Calculations on the V_Sn⁰ defect (next to 6 Ag and 3 Sc) in intermetallic ScAgSn [#157] (27-atom cell, from the pure elements) with r2SCAN+D3(BJ)-ATM (remark: doubtful: it includes the strain energy of another functional's geometry) yield an E_f of 1.86 eV.
Calculations on a (110)-oriented intermetallic TaRuCoAl surface [#99] (8.8 Å film) with revPBE (remark: doubtful) yield a DOS within ~0.2 eV of E_F of 0.452 states/eV per atom.
With PBE0@PBE, we obtain for a (100)-oriented NbHfNO3 surface [#4] (14.9 Å film) a theoretical band-gap energy of 4.80 eV.
Calculations on the Sn_As defect in BiLi2AsO6 [#146] (1 in 4) with PBEsol yield a unit-cell parameter a of 5.243 Å, a lattice parameter c of 14.25 Å, an average of the 6 shortest interatomic distances from the doping site of 2.082 Å and a relative variation of the volume per atom of 2.858 %.